DFT results

LDA predicts that tetragonal C1 P1 Ta2 [P4/mmm] has a density of 12.77 g/cm^3, an average nearest-neighbour interatomic distance of 2.358 Å, a mean bond length at the C site for 6-fold coordination of 2.361 Å and a mean bond length at the P site for 6-fold coordination of 2.361 Å.
r2SCAN predicts that monoclinic Ge2 O8 Si1 Zr1 [Pm] has a density of 5.539 g/cm^3, an average nearest-neighbour interatomic distance of 1.869 Å, a unit-cell parameter a of 4.463 Å, a b lattice parameter of 2.924 Å, a unit cell dimension c of 9.019 Å and a ∠(a, c) of the conventional cell of 90.65 degrees.
PBE gives Sc2PCl3 [P4/mmm] a density of 2.759 g/cm^3, an average nearest-neighbour interatomic distance of 2.538 Å, a unit-cell parameter a of 5.229 Å, a unit cell dimension c of 5.000 Å and a mean bond length at the Cl site for 2-fold coordination of 2.538 Å.
PBEsol predicts that Cu4Bi3SbS8 [Pm] has a density of 6.263 g/cm^3, an average nearest-neighbour interatomic distance of 2.342 Å, a unit-cell parameter a of 6.120 Å, a b lattice parameter of 3.848 Å, a unit cell dimension c of 14.18 Å and a ∠(a, c) of the conventional cell of 90.13 degrees.
PBEsol gives tetragonal Cl2 Li1 Na1 [P4/mmm] a density of 2.151 g/cm^3, an average nearest-neighbour interatomic distance of 2.689 Å, a mean bond length at the Li site for 6-fold coordination of 2.690 Å and a mean bond length at the Na site for 6-fold coordination of 2.690 Å.
LDA gives LaYCo2O6 [R32] a density of 7.239 g/cm^3, an average nearest-neighbour interatomic distance of 1.967 Å, a unit-cell parameter a of 5.318 Å, a unit cell dimension c of 12.41 Å, a mean bond length at the La site for 9-fold coordination of 2.518 Å and a mean bond length at the Y site for 9-fold coordination of 2.471 Å.
PBEsol predicts that MgSiAsP [I212121] has a density of 2.995 g/cm^3, an average nearest-neighbour interatomic distance of 2.355 Å, a unit-cell parameter a of 5.786 Å, a b lattice parameter of 5.872 Å, a unit cell dimension c of 10.33 Å and a mean bond length at the P site for 2-fold coordination of 2.258 Å.
r2SCAN predicts that TaNbC2 [Pm] has a density of 10.22 g/cm^3, an average nearest-neighbour interatomic distance of 2.151 Å, a unit-cell parameter a of 5.188 Å, a b lattice parameter of 3.010 Å, a unit cell dimension c of 9.299 Å and a ∠(a, c) of the conventional cell of 90.19 degrees.
r2SCAN+D3(BJ) gives monoclinic Mo1 S4 Se3 Te1 W3 [Pm] a density of 7.973 g/cm^3, an average nearest-neighbour interatomic distance of 2.463 Å, a unit-cell parameter a of 5.639 Å, a b lattice parameter of 3.260 Å, a unit cell dimension c of 12.92 Å and a ∠(a, c) of the conventional cell of 90.62 degrees.
r2SCAN gives monoclinic Al3 As1 Ga2 Sb4 [Cm] a density of 4.652 g/cm^3, an average nearest-neighbour interatomic distance of 2.586 Å, a unit-cell parameter a of 14.22 Å, a b lattice parameter of 4.300 Å, a unit cell dimension c of 10.50 Å and a ∠(a, c) of the conventional cell of 119.6 degrees.
r2SCAN+D3(BJ) gives triclinic Al3 In1 Se4 [P1] a density of 4.016 g/cm^3, an average nearest-neighbour interatomic distance of 2.457 Å, a unit-cell parameter a of 5.605 Å, a b lattice parameter of 6.673 Å, a unit cell dimension c of 6.694 Å and a mean bond length at the In site for 4-fold coordination of 2.678 Å.
r2SCAN predicts that orthorhombic Ba1 O12 Sr1 Te4 [Amm2] has a density of 5.936 g/cm^3, an average nearest-neighbour interatomic distance of 2.004 Å, a unit-cell parameter a of 7.355 Å, a b lattice parameter of 5.577 Å, a unit cell dimension c of 12.65 Å and a mean bond length at the Ba site for 10-fold coordination of 2.965 Å.
PBEsol predicts that monoclinic Ge2 Si1 Sn1 [Cm] has a density of 4.637 g/cm^3, an average nearest-neighbour interatomic distance of 2.467 Å, a unit-cell parameter a of 9.823 Å, a b lattice parameter of 4.098 Å, a unit cell dimension c of 7.147 Å and a ∠(a, c) of the conventional cell of 133.4 degrees.
PBEsol gives tetragonal As1 K4 Mg4 Sb3 [I4mm] a density of 3.182 g/cm^3, an average nearest-neighbour interatomic distance of 3.048 Å, a unit-cell parameter a of 6.678 Å, a unit cell dimension c of 16.24 Å, a mean bond length at the As site for 4-fold coordination of 2.734 Å and a mean bond length at the Sb site for 4-fold coordination of 2.909 Å.
PBE gives monoclinic Ge1 N4 P4 Si5 [Pm] a density of 2.982 g/cm^3, an average nearest-neighbour interatomic distance of 1.904 Å, a unit-cell parameter a of 8.629 Å, a b lattice parameter of 3.312 Å, a unit cell dimension c of 8.705 Å and a ∠(a, c) of the conventional cell of 118.4 degrees.
PBEsol predicts that orthorhombic Nb2 P2 S1 Se1 [Imm2] has a density of 6.036 g/cm^3, an average nearest-neighbour interatomic distance of 2.484 Å, a mean bond length at the Se site for 4-fold coordination of 2.648 Å and a mean bond length at the S site for 4-fold coordination of 2.641 Å.
PBEsol gives tetragonal O4 Si1 Ti1 [I-4m2] a density of 3.849 g/cm^3, an average nearest-neighbour interatomic distance of 1.799 Å, a mean bond length at the Ti site for 6-fold coordination of 1.935 Å and a mean bond length at the Si site for 6-fold coordination of 1.800 Å.
PBEsol gives trigonal Al3 As2 P3 Sb1 Tl3 [P31m] a density of 5.657 g/cm^3, an average nearest-neighbour interatomic distance of 2.469 Å, a unit-cell parameter a of 7.239 Å, a unit cell dimension c of 6.847 Å, a mean bond length at the As site for 4-fold coordination of 2.535 Å and a mean bond length at the Sb site for 4-fold coordination of 2.715 Å.
PBEsol predicts that monoclinic Cd1 Mg1 O3 Zn1 [C2/m] has a density of 6.401 g/cm^3, an average nearest-neighbour interatomic distance of 2.115 Å, a unit-cell parameter a of 9.896 Å, a b lattice parameter of 4.470 Å, a unit cell dimension c of 6.171 Å and a ∠(a, c) of the conventional cell of 108.0 degrees.
PBE predicts that monoclinic Hf1 Se4 Sn1 [Pc] has a density of 6.977 g/cm^3, an average nearest-neighbour interatomic distance of 2.708 Å, a unit-cell parameter a of 6.290 Å, a b lattice parameter of 6.760 Å, a unit cell dimension c of 6.872 Å and a ∠(a, c) of the conventional cell of 92.72 degrees.
PBE predicts that monoclinic Al2 In1 N6 Sc3 [Cm] has a density of 4.041 g/cm^3, an average nearest-neighbour interatomic distance of 1.990 Å, a unit-cell parameter a of 12.05 Å, a b lattice parameter of 3.408 Å, a unit cell dimension c of 7.910 Å and a ∠(a, c) of the conventional cell of 101.3 degrees.
PBEsol gives tetragonal Nb2 O12 Pb1 Sr4 Ti1 [P4/mmm] a density of 5.912 g/cm^3, an average nearest-neighbour interatomic distance of 2.132 Å, a unit-cell parameter a of 5.787 Å, a unit cell dimension c of 8.248 Å, a mean bond length at the Ti site for 6-fold coordination of 1.958 Å and a mean bond length at the Pb site for 6-fold coordination of 2.231 Å.
PBEsol predicts that monoclinic Ga6 N5 P1 [Cm] has a density of 5.513 g/cm^3, an average nearest-neighbour interatomic distance of 1.792 Å, a unit-cell parameter a of 5.654 Å, a b lattice parameter of 9.810 Å, a unit cell dimension c of 5.934 Å and a ∠(a, c) of the conventional cell of 108.1 degrees.
PBEsol gives InGe2NbO8 [I-4m2] a density of 5.829 g/cm^3, an average nearest-neighbour interatomic distance of 1.809 Å, a unit-cell parameter a of 6.613 Å and a unit cell dimension c of 6.267 Å.